Calculated properties

* FeN3O3Br in No. 186, 2 GPa: rVV10 volume 15.6 Å³ per atom
* LaLuO3 in No. 156, +1.6% (11-20) biaxial strain: GGA-PBEsol volume 14.5 Å³ per atom
* ScMnBr5 in No. 15: HSE volume 34.4 Å³ per atom
* ScCa2TaO6 in No. 225: r²SCAN volume 12.9 Å³ per atom
* Ca2MoO5 in No. 107: AM05 volume 18.0 Å³ per atom
* Hg7S2Te5 in No. 160: GGA-PBEsol volume 31.9 Å³ per atom
* Pd4CuAgSn2 in P4/nmm, at 4 GPa: r²SCAN volume 15.7 Å³ per atom
* CsBe4As3 in P4/mmm: r²SCAN volume 18.9 Å³ per atom